C14H16N2O2 (space group P2_1); r²SCAN+rVV10; energy above hull (E_hull): 166 meV per atom; E_coh per atom: 4.89 eV atom⁻¹; density ρ: 1.35 g/cm3